Simulation summary

r²SCAN predicts that C on O's site with added H near the interface of amorphous SiO2 on β-Ga2O3(-201) (3.2 Å into the β-Ga2O3 from interface 1) (remark: one site in one model; the passivant doesn't stay bonded at the defect; its depth differs with its charge; not checked against measurements) has a binding energy (positive if bound) relative to interstitial H 5.2 Å into the β-Ga2O3 (Fermi level at the CBM of β-Ga2O3) of 0.77 eV.